Calculated properties

| Crystal | Symmetry | Functional | Result |
|---|---|---|---|
| AuSb2Sn | No. 65 | r2SCAN+rVV10 | resistivity times mean free path along worst axis 10.2 ×10⁻¹⁶ Ω m² |
| MnRhZr2 | No. 123 | r2SCAN meta-GGA | resistivity times mean free path along worst axis 8.84 ×10⁻¹⁶ Ω m²; spin polarisation of current 31 % |
| CrRh6V | No. 123 | r2SCAN meta-GGA | resistivity times mean free path along worst axis 8.48 ×10⁻¹⁶ Ω m² |
| La8Sn5Bi | I-4 | r2SCAN meta-GGA | resistivity times mean free path along worst axis 54.9 ×10⁻¹⁶ Ω m² |